DFT results

Task: estimate the GGA-PBEsol result for Cd₂Mg₃ZnO₆ [Cm, No. 8].
Answer: energy relative to the composition-weighted average of CdZn₂O₃ and CdMg₂O₃ in their P21 forms -3.491 meV atom⁻¹

Task: estimate the r²SCAN result for Cd₂MgZn₃O₆ [Cm, No. 8] (remark: doubtful: it includes the strain energy of another functional's geometry).
Answer: energy relative to the composition-weighted average of CdZn₂O₃ and CdMg₂O₃ in their P21 forms -0.756 meV atom⁻¹